Calculated properties

orthorhombic tridymite (silicon(IV) oxide) [C2221, No. 20], uniaxial strain ∥ [100]: +0.8% | AM05 | computed energy band gap 5.74 eV; vs lab value: unstrained SiO2 (phase not stated): band gap = 8.95 eV
MoNiCu [I4mm, No. 107] | LDA | computed energy band gap 0.00 eV
aluminum orthoarsenate (AlAsO4) [P21, No. 4] | PBEsol | computed direct gap E_g,dir 4.212 eV
Os2AlInO8 [P-1, No. 2] | HSE06 (remark: doubtful) | mean atomic volume 10.8 Å^3/atom
CaAgIn [I4/mmm, No. 139] | WC (remark: doubtful: it includes the strain energy of another functional's geometry) | heat of formation -0.37 eV/atom
Sr2MgSe3 [Immm, No. 71], in the unit cell of Ca2MgSe3 | HSE06 | computed energy band gap 2.85 eV
Ca4SnN4 [P-1] | PBEsol | computed energy band gap 1.23 eV
half-Heusler HfPtGe | r2SCAN | heat of formation -1.07 eV/atom
KBiSSe [R3m] | PBEsol | second-order elastic constant C33 58.72 GPa | second-order elastic constant C44 24.65 GPa | Poisson's ratio from the Hill-averaged bulk and shear moduli 0.256 | v_L (polycrystal) 3.587 km/s | v_t (polycrystal) 2.053 km/s | Debye temperature derived from elastic moduli 223.3 K
scheelite zirconium orthogermanate, 15 GPa | PBEsol | shear modulus (VRH average) 101.0 GPa | Young's modulus E in the Hill approximation 271.3 GPa | second-order elastic constant C11 483.8 GPa | second-order elastic constant C12 226.3 GPa | second-order elastic constant C13 187.0 GPa
YAlN2 [P3m1, No. 156] | LDA (remark: without LO-TO splitting) | highest optical phonon frequency at Γ 721 cm-1
potassium trithiotellurite (K2TeS3) [Cc, No. 9] | PBEsol | lattice parameter a 7.487 Å | unit cell dimension b 13.08 Å | cell parameter along the c axis 7.715 Å | calculated density 2.780 g cm⁻³ | average nearest-neighbor distance 2.630 Å | β (conventional cell) 107.2 deg
WMo3SSe7 [P3m1, No. 156], 3 GPa | rVV10 (remark: without LO-TO splitting) | highest optical phonon frequency at Γ 416 cm-1
SnPbCl4 [P-1, No. 2] | r2SCAN | mean atomic volume 30.0 Å^3/atom
Mg3Cu3In [R-3m, No. 166], in the unit cell of Mg3Rh3In | LDA (remark: doubtful) | DOS near E_F (about ±0.2 eV) 0.314 states/eV per atom
Co2Al3Si [Pn-3m, No. 224] | r2SCAN | bulk modulus K 142 GPa
SrPb3O4 [I4mm, No. 107] | MACE-MPA-0 (machine-learned potential) | mean atomic volume 22.5 Å^3/atom
Pd2ZnAl [Fm-3m] | AM05 | computed energy band gap 0.00 eV
titanium(III) phosphide (TiP) [P-6m2, No. 187] | r2SCAN | mean atomic volume 15.8 Å^3/atom
Si4Ge2SnC [Cm, No. 8] | HSE06 | heat of formation 0.44 eV/atom
Ga3AlN3As [Pm] | r2SCAN | lattice parameter a 5.480 Å | unit cell dimension b 3.348 Å | cell parameter along the c axis 5.909 Å | calculated density 5.409 g cm⁻³ | average nearest-neighbor distance 1.997 Å | β (conventional cell) 91.31 deg
Pd2Cl5F3 [Cm, No. 8] | PBEsol+DMFT | largest long-lived d-shell local moment in the paramagnetic state 0.034 Bohr magnetons | maximum equal-time d-shell moment 1.095 Bohr magnetons
ZnRh2In [Fm-3m] | LDA | min. optical phonon freq. at Γ (imag. as negative) 175.2 cm-1
V3SnC2 [P63/mmc], on the lattice of V3AlC2 | PBEsol | ρ(300 K) 31.0 μΩ-cm
NbCu3 [I4/mmm, No. 139] | PBEsol | bulk modulus K 184 GPa
full-Heusler Co2FeAl, ε_biax = -3% in the (001) plane, all other strains zero | HISS (remark: without LO-TO splitting) | highest optical phonon frequency at Γ 383 cm-1
HfRhBi [F-43m, No. 216] | rSCAN | electron effective mass 0.19 m_0
TiCu2Ga [F-43m] | PBEsol | ΔE (vs. Fm-3m phase) 53.77 meV/atom | Poisson's ratio from the Hill-averaged bulk and shear moduli 0.360
NbMoCr2C2 [P4mm, No. 99] | TPSS | DOS near E_F (about ±0.4 eV) 0.660 states/eV per atom
Y3AlSb4 [R3m, No. 160] | HISS | computed energy band gap 1.74 eV
strontium hafnium oxide (SrHfO3) [R-3, No. 148], biaxially strained by +1% in the (0001) plane | PBEsol (remark: without LO-TO splitting) | highest optical phonon frequency at Γ 642 cm-1
Ga3P2As [I-4m2] | MACE-MPA-0 (machine-learned potential) | heat of formation -0.40 eV/atom